Simulation summary

Within TASK, a regular Si atom (as a self-trapping site) near the interface of nitrided SiO2 on Si(001) (2.8 Å into the amorphous SiO2 from interface 1, at a site bonded to 2 N + 2 O) (remark: one site in one model; shallow levels aren't counted) is found to have a stable charge across the gap of Si of 0.00 e.

a regular Si-Si bond with added H and OH near the interface of Si4O5N2 on Si(001) (0.1 Å into the amorphous Si4O5N2 from interface 2) was studied in HISS (remark: one site in one model; shallow levels aren't counted; a lower structure may be missing; its depth differs with its charge), where its stable charge across the gap of Si equals 0.00 e.

P on Si's site near the interface of Si3N4 on Si(001) (1.2 Å into the Si from interface 1) was studied in HSE06 (remark: one site in one model; shallow levels aren't counted), where its stable charge across the gap of Si equals 1 e.